DFT results

| compound | case | functional | remark | result |
|---|---|---|---|---|
| InGaZnO4 (amorphous, quench rate = 3 K/ps) | Ga atom (bonded to 4 O; to 5 O without the defect; 2.31 Å from the defect) at interstitial H (charge -1; as a hydroxyl; nearest metals Ga at 2.3 Å, Zn at 2.5 Å, Zn at 2.6 Å, In at 3.0 Å and Zn at 3.1 Å) | DFT (r2SCAN) | not checked against measurements; a learned potential made the glass; it may ionize in a larger cell; metals trap two of the electrons, and in HSE06 such forms are almost never as stable as charge +1; without the cell's charged background, about 0.2 eV higher per unit of positive charge; with the core hole its sign may differ | initial-state Ga 1s binding-energy shift (relative to its element's mean in the defect-free film) -0.07 eV; initial-state Ga 1s binding-energy shift (relative to the same atom without the defect) 0.53 eV |
| methylated amorphous SiO2 (a model of SiOCH), with 2.8 Si-CH3 and 1.4 OH per nm² | inhibitor layer of hexafluoroacetylacetone (enol) (bound by Hhfac + OH* → C5HO2F6* + H2O), 1.45 nm² cell | HSE06-D3(BJ)//r2SCAN+rVV10 | r2SCAN+rVV10 missed its lab check on layers' densities and losses; another form might fill its gaps; one patch of a glass that a learned potential made; the slab may have a lower form; this layer may not form | saturation coverage (until sites run out or further molecules gain over 0.6 eV less than the first) 0.7 molecules per nm² |